DFT results

1. Al$_4$NPSb$_2$ (space group R3m), keeping the Ga$_4$NPSb$_2$ lattice: PBE calculated band gap E$_g$ 0.00 eV
2. cubic perovskite CsCdF₃ (space group No. 221), +1% uniaxial deformation along [110]: PBE0@PBE calculated band gap E$_g$ 6.14 eV
3. Ag$_2$TaNbO$_6$ (space group R$\bar{3}$): PBEsol calculated band gap E$_g$ 1.40 eV
4. Al2 Ga1 In1 O1 S5 (space group No. 1), (001)-plane biaxial strain: +3%, cell clamped out of plane: HSE06 calculated band gap E$_g$ 1.98 eV
5. Ba2NaRuO6 (space group Fm-3m): HSE06 calculated band gap E$_g$ 0.00 eV
6. CsAgMoS$_4$ (space group F$\bar{4}$3m): PBEsol calculated band gap E$_g$ 1.80 eV
7. InAl$_2$P$_3$ (space group P3m1), -3.6% biaxial strain parallel to (0001): GW (G₀W₀@PBE) calculated band gap E$_g$ 1.41 eV
8. Pt$_5$Ga$_3$ (space group Cmmm): PBEsol calculated band gap E$_g$ 0.00 eV